Simulation summary

CNbTa (P$\bar{3}$m1, No. 164) (+1.5% (11$\bar{2}$0) biaxial strain) was studied in HSE06 (remark: doubtful: the step to a band edge, which was taken from another method's bands, may not hold here), where its calculated band-gap energy equals 0.0 eV.
C$_8$Si$_7$Zr (P3m1, No. 156) was studied in r2SCAN (remark: without LO-TO splitting), where its highest phonon wavenumber at q = 0 (without LO–TO splitting) equals 932 cm-1.
BaCaFe$_4$O$_7$ (Cc, No. 9) was studied in PBE+U, where its heat of formation equals -2.1 eV atom⁻¹.
Within MACE-MPA-0 (machine-learned potential), CdMnSSe (R3m) (remark: not the ground state) is found to have an elastic constant C$_{44}$ of 24.57 GPa.
CuGaO$_8$W$_2$ (P2, No. 3) (+1.5% (100) biaxial strain) was studied in PBEsol, where its energy relative to the unstrained structure equals 3.839 meV per atom and its avg. in-plane stress (+ = tension) equals 4.111 GPa.
GeInO$_7$ScSi (P1, No. 1) was studied in PBEsol, where its electron effective mass m* equals 0.43 m_e.
ScGaSi2O7 (C2) was studied in r2SCAN (remark: without LO-TO splitting), where its highest phonon wavenumber at q = 0 (without LO–TO splitting) equals 1138 cm-1.
Within MS2, Cl$_{10}$CoCs$_6$Zn (I$\bar{4}$2m, No. 121) is found to have a magnetic moment of 0.2 μB per atom.
LaNb$_2$O$_8$Y (I$\bar{4}$, No. 82) (at the lattice parameters of LaScNb$_2$O$_8$) was studied in PBE (remark: doubtful), where its electron effective mass m* equals 3.61 m_e.
Co$_2$FeNi$_4$Pt (P4mm, No. 99) was studied in PBEsol, where its magnetic moment equals 1.1 μB per atom.
Within r2SCAN, AlGa$_3$P$_3$Sb (R3m, No. 160) (at the lattice parameters of AlGa$_3$AsP$_3$) is found to have a calculated E$_g$^dir of 0.868 eV.
Within r2SCAN, GeSi (I$\bar{4}$m2, No. 119) (+2% strain applied along the [110] axis) is found to have a lowest q = 0 optical phonon frequency ν$_{opt}$ (minus sign if imaginary) of 91.40 cm-1.